G0W0 from HSE06 with spin-orbit coupling run on tetragonal InZnAsSe (space group P4̄m2), start: HSE06 finished: energy margin of the topological classification (G0W0) = 1.16 eV, signed inversion gap at the G0W0 level (negative when bands are inverted) = 1.16 eV
G0W0 from HSE06 with spin-orbit coupling run on monoclinic Sn₂ZnSr (space group P2₁/m) finished: energy margin of the topological classification (G0W0) = 0.08 eV
G0W0's levels and their symmetry (from r2SCAN, with HSE06's spin-orbit coupling) run on CdI2-type ZrSe₂, start: r²SCAN finished: energy margin of the topological classification (G0W0) = 1.84 eV, signed inversion gap at the G0W0 level (negative when bands are inverted) = 1.84 eV
G0W0 from HSE06 with spin-orbit coupling run on rhombohedral Pb₃CaTe₄ (space group R3̄m), start: HSE06 finished: energy margin of the topological classification (G0W0) = 0.69 eV, signed inversion gap at the G0W0 level (negative when bands are inverted) = 0.69 eV
G0W0 from HSE06 with spin-orbit coupling run on tetragonal Sn₃CaTe₄ (space group P4/mmm), start: HSE06 finished: energy margin of the topological classification (G0W0) = 0.22 eV, signed inversion gap at the G0W0 level (negative when bands are inverted) = 0.22 eV
G0W0's levels and their symmetry (from r2SCAN, with HSE06's spin-orbit coupling) run on orthorhombic Sc₂TeS₂ (space group Immm), start: r²SCAN finished: energy margin of the topological classification (G0W0) = 2.49 eV, signed inversion gap at the G0W0 level (negative when bands are inverted) = 2.49 eV
G0W0 from HSE06 with spin-orbit coupling run on tetragonal SnZn₂Ti (space group P4/mmm) finished: energy margin of the topological classification (G0W0) = 1.84 eV